Compound & Symmetry & System & Functional & Remark & Result \\
\hline
zinc-blende InP & - & antisite phosphorus on the indium sublattice (P$_\text{In}$), charge 0, atom: P with 3 In at 2.52 Å, 2.3 Å from the defect & r2SCAN ΔSCF & such values missed their lab check, which had only other elements; one k-point can split like atoms by about 0.3 eV & core-level P 2p binding-energy shift (relative to the perfect crystal) -0.60 eV; initial-state part of the P 2p shift (relative to the perfect crystal) -0.60 eV; final-state (screening) part of the P 2p shift (relative to the perfect crystal) 0.00 eV \\
4H-SiC & - & interstitial hydrogen atom neighboring a phosphorus dopant on a carbon site (H$_\text{i}$–P$_\text{C}$), 4H polytype, charge 0, on the C site with 4 Si at 1.89 Å, atom: P with 4 Si at 2.14 to 2.23 Å, part of the defect & HSE06 ΔSCF on r2SCAN geometries & such values missed their lab check, which had only other elements & core-level P 2p binding-energy shift (relative to P on Si's site at charge +1) -3.82 eV \\
wurtzite GaN & P63mc & As on N's site next to P on N's site, charge 0, atom: P with 4 Ga at 2.19 to 2.21 Å, part of the defect & HSE06 ΔSCF on r2SCAN geometries & such values missed their lab check, which had only other elements & core-level P 2p binding-energy shift (relative to P on Ga's site at charge +2) -6.31 eV \\
zinc-blende GaP & - & antisite phosphorus on the gallium sublattice (P$_\text{Ga}$), charge +2, atom: P with 4 P at 2.24 Å, part of the defect & HSE06 ΔSCF on r2SCAN geometries & such values missed their lab check, which had only other elements & core-level P 2p binding-energy shift (relative to the perfect crystal) 3.69 eV \\
α-quartz SiO2 & P3221 & P on Si's site next to a vacancy of O, charge +1, atom: P with 3 O at 1.55 to 1.56 Å and 1 Si at 2.42 Å, part of the defect & r2SCAN ΔSCF & such values missed their lab check, which had only other elements & core-level P 2p binding-energy shift (relative to P on Si's site at charge +1) -1.29 eV; initial-state part of the P 2p shift (relative to P on Si's site at charge +1) -0.83 eV; final-state (screening) part of the P 2p shift (relative to P on Si's site at charge +1) -0.46 eV \\
β-Si$_{3}$N$_{4}$ & - & phosphorus dopant on a silicon site neighboring a phosphorus dopant on a silicon site (P$_\text{Si}$–P$_\text{Si}$), charge -2, atom: P with 4 N at 1.53 to 1.71 Å, part of the defect & PBEsol ΔSCF on r2SCAN geometries & such values missed their lab check, which had only other elements & core-level P 2p binding-energy shift (relative to P on Si's site at charge +1) -2.22 eV \\
Si2N2O & Cmc21 & B on Si's site next to P on Si's site, charge 0, atom: P with 1 O at 1.48 Å and 3 N at 1.68 Å, part of the defect & PBEsol ΔSCF on r2SCAN geometries & such values missed their lab check, which had only other elements & core-level P 2p binding-energy shift (relative to P on Si's site at charge +1) -1.84 eV \\
In$_{0.5}$Ga$_{0.5}$P grown pseudomorphically on GaAs(001) & - & P atom (bonded to 2 Ga at 2.38 to 2.39 Å and 2 In at 2.52 to 2.53 Å; 6.3 Å into the In0.5Ga0.5P from the interface) in a stack & PBEsol ΔSCF on HSE06 geometries & atoms' shifts narrowly missed their lab check; one small model of the interface; the alloy is an ordered stand-in & core-level P 2p binding-energy shift (relative to the mean line inside the In0.5Ga0.5P) 0.00 eV; initial-state part of the P 2p shift (relative to the mean line inside the In0.5Ga0.5P) 0.00 eV; final-state (screening) part of the P 2p shift (relative to the mean line inside the In0.5Ga0.5P) 0.00 eV \\
zinc-blende Si$_{0.5}$Ge$_{0.5}$ & F$\bar{4}$3m & phosphorus dopant on a silicon site neighboring a phosphorus dopant on a germanium site (P$_\text{Si}$–P$_\text{Ge}$), an ordered alloy, charge 0, atom: P with 3 Si at 2.24 to 2.26 Å, part of the defect & HSE06 ΔSCF on r2SCAN geometries & such values missed their lab check, which had only other elements; one k-point can split like atoms by about 0.3 eV & core-level P 2p binding-energy shift (relative to P on Ge's site at charge +1) -1.72 eV \\